DFT results

| crystal | method | remark | work of interfacial separation [J m⁻²] |
|---|---|---|---|
| HfTe2 (0001) (P-3m1)/LaAlO3 (0001) (R-3c) stack | r2SCAN+rVV10 | this method failed a lab check: work of separation | 0.301 |